Simulation summary

DFT-PBEsol predicts that ordered W0.5Mo0.5S3 (P4mm, #99) has an average volume per atom of 28.9 Å³ per atom.
DFT-PBEsol gives Ca3TaO4 (Pm-3m, #221) a G_Hill of 89.88 GPa, an isotropic Young's modulus in the Voigt–Reuss–Hill (VRH) scheme of 225.7 GPa, an elastic modulus C11 of 320.3 GPa, an elastic modulus C12 of 70.41 GPa, an elastic modulus C44 of 71.93 GPa and a highest zone-center phonon frequency of the computed cell of 461.3 cm-1.
rigid-ion Morse (force field) gives Li6CoO4 (P42/nmc, #137) an average volume per atom of 9.1 Å³ per atom.
DFT-HSE06 predicts that MgSnS3 (P1, #1) has a theoretical minimum direct band gap of 1.872 eV.
Tersoff (force field) gives Si3C (P-4m2, #115) (+3.6% biaxial strain in the (001) plane) an average volume per atom of 14.9 Å³ per atom.
rVV10 gives ScB3N4 (Imm2, #44) an average volume per atom of 9.7 Å³ per atom.
PBE+D3(BJ) predicts that Mo2V2S7Te (P3m1) has an average volume per atom of 17.6 Å³ per atom.
HSEsol gives ZrCoAs (F-43m, #216) a theoretical band-gap energy of 1.81 eV.
DFT (LDA) gives hexagonal diamond tin (P63/mmc, #194) a G_Hill of 24.37 GPa, an isotropic Young's modulus in the Voigt–Reuss–Hill (VRH) scheme of 62.19 GPa, an elastic modulus C11 of 82.25 GPa, an elastic modulus C12 of 32.48 GPa, an elastic modulus C13 of 22.95 GPa and an elastic modulus C33 of 94.91 GPa. Experimentally, Sn (I41/amd) has a shear modulus of 19 GPa (single crystal). Experimentally, Sn (tetragonal, I41/amd) has a Young's modulus of 49.9 GPa.
DFT-PBE predicts that RhCo (R-3m, #166) has a N(E) within ~0.4 eV of EF of 1.453 states/eV per atom and a max. atomic spin moment ms of 1.736 Bohr magnetons.
PET-MAD-S 1.6 (machine-learned potential) predicts that ordered InAlSb0.5As2.5 (R3m, #160) (remark: without LO-TO splitting) has a highest phonon wavenumber at q = 0 (without LO–TO splitting) of 352 cm-1.
PET-OMat-S (machine-learned potential) predicts that Ag2Li4BiSb (P4/nmm, #129) (+1% uniaxial strain along [100]) has an average volume per atom of 19.0 Å³ per atom.
DFT-PBE gives TiSnS4 (Imma, #74) (+0.5% uniaxial strain along [010]) an E_strained − E_unstrained of 0.070 meV per atom and a uniaxial stress (tension positive) of 0.278 GPa.
DFT-PBEsol predicts that HfSi3C4 (P3m1) (remark: doubtful) has a reciprocal of the direction-averaged inverse hole effective mass of 0.623 m₀.
AM05 predicts that wurtzite AlSb (P63mc) (+1% biaxial strain in the (11-20) plane) has a theoretical band-gap energy of 0.97 eV. When unstrained AlSb (F-43m) is measured, the band gap is 1.58 eV (indirect).
DFT-PBE predicts that Cr7Ru6C8 (P6/m, #175) has a magnetization M of 0.03 Bohr magnetons per atom.
SevenNet-l3i5 (machine-learned potential) predicts that L12 MnZn3 (remark: not the ground state) has a longitudinal sound velocity vl (polycrystalline) of 4.239 km s⁻¹, a vt (polycrystal) of 1.829 km s⁻¹ and an elastic Debye temperature θD of 255.2 K.
PBE+D4 gives silicon carbide (P-6m2, #187) a N(E) within ~0.2 eV of EF of 0.278 states/eV per atom, a ⟨vF⟩ of 10.92 10⁵ m/s and an energy difference ΔE with respect to the Cm phase of 438.9 meV per atom.
DFT-r2SCAN predicts that ZnGa2GeO6 (P-6m2, #187) has a N(E) within ~0.2 eV of EF of 0.064 states/eV per atom.
r2SCAN+D4 gives wurtzite InP (P63mc) (+1% uniaxial strain along [0001]) an E_strained − E_unstrained of 0.958 meV per atom and a uniaxial stress (tension positive) of 1.208 GPa.
mBJ gives ordered Sn0.0625Si0.9375 (Amm2, #38) a theoretical minimum direct band gap of 0.948 eV.
rev-vdW-DF2 gives AlB2P3 (Cmcm, #63) a theoretical minimum direct band gap of 0.807 eV.
DFT-r2SCAN predicts that Al3InN4 (I4/mmm) (-1.2% uniaxial strain along [001]) has a CBM effective mass of 0.34 m₀.
DFT-PBE predicts that NbP (I41md) (+2% biaxial strain in the (001) plane, other dimensions held) has an E_strained − E_unstrained of 17.50 meV per atom and an avg. in-plane stress (+ = tension) of 8.707 GPa.
DFT-PBE gives NbPO5 (P4/nmm) (-1% biaxial strain in the (001) plane) a lattice parameter a of 6.416 Å, a lattice parameter c of 4.251 Å, a D_calc of 3.870 g/cm3, a nearest-neighbor distance averaged over all atoms of 1.599 Å, a shortest O nearest-neighbour distance of 1.536 Å and a longest O bond length in the first coordination shell of 1.756 Å.
r2SCAN+D4 gives AuAlOSe (Pmm2, #25) (remark: doubtful) a N(E) within ~0.2 eV of EF of 0.326 states/eV per atom.
DFT-PBEsol gives WMo5 (C2/m, #12) (+3% biaxial strain in the (100) plane, other dimensions held) a N(E) within ~0.2 eV of EF of 0.597 states/eV per atom, an E_strained − E_unstrained of 51.28 meV per atom and an avg. in-plane stress (+ = tension) of 16.90 GPa.
DFT-PBEsol predicts that KBaFe4As4 (C2/m) (+2.25% biaxial strain in the (100) plane, other dimensions held) has a N(E) within ~0.2 eV of EF of 0.831 states/eV per atom, a spin polarisation in the vicinity of the Fermi level of -27.98 %, a max. atomic spin moment ms of 1.263 Bohr magnetons, an E_strained − E_unstrained of 9.415 meV per atom and an avg. in-plane stress (+ = tension) of 3.358 GPa.
DFT-HSE06 predicts that ScSr2TaO6 (Pmm2, #25) has a theoretical band-gap energy of 2.81 eV.
PBEsol+U gives HfVO4 (P-4m2, #115) a max. atomic spin moment ms of 1.051 Bohr magnetons.
MACE-MPA-0 (machine-learned potential) gives ordered W0.8Mo0.2N (P-6m2, #187) a compression modulus of 476 GPa.
PET-MAD-S 1.6 (machine-learned potential) predicts that InGa6YN8 (P-42m, #111) has a formation energy per atom of -0.64 eV per atom.